According to r2SCAN+D4, the calcium aluminum bromide CaAlBr<sub>6</sub> (Fm-3m) has a density of states within about 0.2 eV of the Fermi energy of 0.952 states/eV per atom.

At the GLLB-SC level, MgPb<sub>4</sub>SSe<sub>4</sub> (I4/m) (-1% (001) biaxial strain) shows an electron effective mass m* of 0.23 mₑ.

According to hybrid DFT (HSE06), CrCo intermetallic (Pm-3m) (remark: doubtful) has a net magnetization of 1.6 μ_B/atom.

According to hybrid DFT (HSE06), Ge<sub>3</sub>S<sub>2</sub>Te<sub>4</sub> (P3m1) (at p = 3 GPa) has a calculated VBM–CBM gap of 0.0 eV.